According to r²SCAN+SOC, the (11-20) surface of ZrPtGe (P63mc, No. 186) (6.4 Å thick) has a surface energy per unit area of 2.0 J/m².
At the DFT (PBEsol) level, the (100) surface of tetragonal CsAgCl2 (12.4 Å thick) shows a surface energy per unit area of 0.2 J/m².